## HN(CH₃)₂(ads) on HfN(100) with Hf/N termination
rev-vdW-DF2 results
remark: this method missed its lab check; the program warned about an electronic state
adsorption energy (negative if bound): -1.21 eV
formation energy (against CH4(g), NH3(g) and H2(g)): 0.68 eV